{"formula": "titanium(III) nitride", "sg": "Fm-3m", "case": "unsupported nanowire of diameter 0.48 nm with its axis along [111], made, 14 atoms per unit cell, composition Ti7N7, competing magnetic state with local moments up to 0.1 μ_B summing to 0.23 μ_B", "xc": "PBEsol on rescaled r2SCAN geometries", "ΔE per 14-atom cell with respect to the magnetic configuration with moments of up to 0.15 μB totalling 0.22 μB [eV]": 0.031}